{"compound": "LiSb2Te4", "space_group": "R-3m", "system": "(0001) surface plane", "method": "RPBE", "adsorption energy of O by RPBE [eV]": 2.03}
{"compound": "Co3Al", "space_group": "Fm-3m", "system": "(110) surface", "method": "RPBE", "adsorption energy of O by RPBE [eV]": -0.26, "adsorption energy of N by RPBE [eV]": -0.27, "adsorption energy of N less that of O by RPBE [eV]": -0.018}
{"compound": "Fe17Ni12", "space_group": "I-43m", "system": "(110) surface plane, slab: large", "method": "RPBE", "adsorption energy of O by RPBE [eV]": -0.595}
{"compound": "Ag3GePd6", "space_group": "P21/m", "method": "RPBE", "adsorption energy of O by RPBE [eV]": 1.31}
{"compound": "CdPPt5", "space_group": "P4/mmm", "system": "(001) surface plane", "method": "RPBE", "adsorption energy of O by RPBE [eV]": 0.25, "adsorption energy of C by RPBE [eV]": 2.10, "adsorption energy of C less that of O by RPBE [eV]": 1.844}
{"compound": "Fe3Sn7", "space_group": "Im-3m", "system": "(100) surface plane", "method": "RPBE", "remark": "relaxed again into space group I4/mmm", "adsorption energy of O by RPBE [eV]": 0.71, "adsorption energy of C by RPBE [eV]": 3.13, "adsorption energy of C less that of O by RPBE [eV]": 2.42}
{"compound": "CuTiW", "space_group": "P4/nmm", "system": "(001) surface plane", "method": "RPBE", "adsorption energy of O by RPBE [eV]": -2.63}
{"compound": "Fe5Pt3", "space_group": "Cmmm", "system": "(221) surface plane", "method": "RPBE", "adsorption energy of O by RPBE [eV]": -0.605}
{"compound": "Nb3B4", "space_group": "Immm", "system": "(010) surface, slab: large", "method": "RPBE", "adsorption energy of O by RPBE [eV]": -2.585}
{"compound": "Fe4Al3Si", "space_group": "P4/mmm", "system": "(104) surface", "method": "RPBE", "adsorption energy of O by RPBE [eV]": -0.637}
{"compound": "Ag7AuPd4", "space_group": "P-1", "method": "RPBE", "remark": "relaxed again to a volume 9% larger than its try's", "adsorption energy of O by RPBE [eV]": 1.878, "adsorption energy of OOH by RPBE [eV]": 4.15, "adsorption energy of O less that of OOH by RPBE [eV]": -2.27}
{"compound": "RhScSi", "space_group": "Pnma", "system": "(101) surface plane", "method": "RPBE", "adsorption energy of O by RPBE [eV]": -1.86}